Compound & Method & Remark & Result \\
\hline
elementary step Ru(CH3CH)* + * → Ru* + CH3CH* on Ru(10-11) & optB88-vdW//rev-vdW-DF2 & the same calculation in rev-vdW-DF2 missed its lab check; an earlier saddle may be higher & activation barrier from the adsorbed reactant 0.26 eV \\
CH3NC(CH3)NCH2* → CH3NC(CH3)NCH* + H* on Rh(111) & rev-vdW-DF2 & this method missed its lab check & activation barrier from the adsorbed reactant 0.63 eV; energy of the transition state relative to the gas-phase reactant -2.42 eV \\
the reaction CHCHCHCCCHO* → CHCCCHO* + C2H2* on Mo(110) & r2SCAN+rVV10//rev-vdW-DF2 & the same calculation in rev-vdW-DF2 missed its lab check & activation barrier from the adsorbed reactant 0.38 eV \\